{"compound": "Sc2(CN2)3", "space_group": "R-3c", "system": "H_i center", "method": "the study of a defect (r²SCAN, against HSE06's band edges)", "mid-gap defect formation energy in the most favourable chemical-potential limit [eV]": 1.22}
{"compound": "Hf3SiO8", "space_group": "P-43m", "system": "Na_i center", "method": "the study of a defect (r²SCAN, against HSE06's band edges, with one trapped carrier's self-interaction removed)", "mid-gap defect formation energy in the most favourable chemical-potential limit [eV]": 2.42, "E_f(Na_i) at EF = E_VBM + Eg/2 with μ_Na at its elemental value [eV]": 1.57}